Li6PdBr6Cl2 (I4/mmm) was studied in r²SCAN, where its D$_{calc}$ equals 3.63 g/cm³, its formation energy with respect to competing phases equals 50 meV/atom and its energy of cohesion equals 3.13 eV per atom.
Within r²SCAN, triclinic OsNbO$_{10}$P$_2$ (P-1) is found to have a D$_{calc}$ of 4.86 g/cm³ and an energy of cohesion of 5.73 eV per atom.
Experimentally, As2O5 (P212121) has a cohesive energy of 4.32 eV per atom. Experimentally, As2O5 (phase not stated) has a density of 4.32 g/cm³ (described as amorphous powder). As2O5 (C2/c) was studied in r²SCAN, where its D$_{calc}$ equals 4.79 g/cm³, its formation energy with respect to competing phases equals 80 meV/atom and its energy of cohesion equals 3.98 eV per atom.
Within GGA-PBE, Nd2RuOs3B4 (C2) is found to have a D$_{calc}$ of 10.99 g/cm³, a formation energy with respect to competing phases of -3 meV/atom and a D(E$_F$) of 0.39 per eV per atom.